Computed values

Q: What does HSE06+BSE give for tetragonal CdCl2 (space group P42/mnm)?
A: The n(589 nm) with excitonic effects is 2.050.
Measurements on CdCl2 (R-3m) find a refractive index of 1.85 (at 589 nm, middle principal value).

Task: estimate the HSE06+BSE result for Sr2CdI6 (space group P-31m) (at 1.5 GPa).
Answer: n(589 nm) with excitonic effects 2.267